{"formula": "TiNi4As2", "sg": "P4_2/mnm, No. 136", "xc": "r2SCAN", "mean atomic spin moment of titanium including its induced spin density [μ_B]": 0.75}
{"formula": "Ca2FeNbO6", "sg": "P2_1/c, No. 14", "xc": "r²SCAN+U", "mean atomic spin moment of iron including its induced spin density [μ_B]": 5}